Calculated properties

Ba4H4At3Cl in I4mm was studied in HSE06 hybrid DFT, where its calculated band gap equals 3.91 eV.
Sc3As2 in R-3m, #166 was studied in r2SCAN meta-GGA, where its formation energy equals -1.02 eV per atom.
HfZr3Ir4As4 in P-43m, #215 was studied in GGA-PBEsol, where its formation energy equals -0.90 eV per atom.
Sb3AlN3P in P3m1, #156 was studied in SOGGA (remark: doubtful: it relaxed to a cell whose proportions differ from the given one's by over 8%), where its formation energy equals 0.15 eV per atom.